First-principles data

Calculations on Hg2Be5S6Te (space group R3m, #160) with PET-OMat-S (machine-learned potential) yield a c44 of 28.26 GPa, a Poisson's ratio (Hill) of 0.289, a vL (polycrystal) of 4.764 km/s, a S-wave velocity of the polycrystalline material of 2.596 km/s and a ΘD (elastic) of 324.4 K. With PET-OMat-S (machine-learned potential), we obtain for TaVN2 (space group P-6) a c44 of 154.3 GPa. Calculations on AuIn2 (space group P-3m1, #164) with PET-OMat-S (machine-learned potential) (remark: doubtful: it relaxed to a cell whose proportions differ from the given one's by over 8%) yield a c44 of 9.57 GPa, a Poisson's ratio (Hill) of 0.416, a vL (polycrystal) of 2.269 km/s, a S-wave velocity of the polycrystalline material of 0.859 km/s and a ΘD (elastic) of 99.00 K. Experiment gives AuIn2 (Fm-3m) a Debye temperature of 187 K. Calculations on CdMn2O4 (space group I41/a, #88) with SevenNet-0 (machine-learned potential) (remark: not the ground state) yield a c44 of 53.87 GPa, a Poisson's ratio (Hill) of 0.383, a vL (polycrystal) of 5.703 km/s, a S-wave velocity of the polycrystalline material of 2.484 km/s and a ΘD (elastic) of 360.0 K.